Q: What does r²SCAN give for 1T-manganese diselenide (space group P-3m1, #164)?
A: The heat of formation is -0.68 eV atom⁻¹.
Experiment gives MnSe2 (Pa-3) a formation enthalpy of -180.5 kJ/mol (298 K).

Q: What does r²SCAN+rVV10 give for Sc2NaB3 (space group P-3m1, #164)?
A: The heat of formation is -0.62 eV atom⁻¹.